r2SCAN run on FrY(CO3)2 (C2/c) finished: electron effective mass mn* (density of states) = 1.1 mₑ, NC (300 K) = 3.1e+19 cm^-3, energy offset of the second conduction band from the first = 0.25 eV, mh* = 3.0 mₑ, valence band DOS mass = 4.8 mₑ, valence-band effective DOS at 300 K = 2.7e+20 cm^-3
r2SCAN run on Ca2ZnSnF8 (P2/m) finished: electron effective mass mn* (density of states) = 0.75 mₑ, NC (300 K) = 1.6e+19 cm^-3, energy offset of the second conduction band from the first = 1.16 eV, mh* = 2.8 mₑ, valence band DOS mass = 4.6 mₑ, valence-band effective DOS at 300 K = 2.5e+20 cm^-3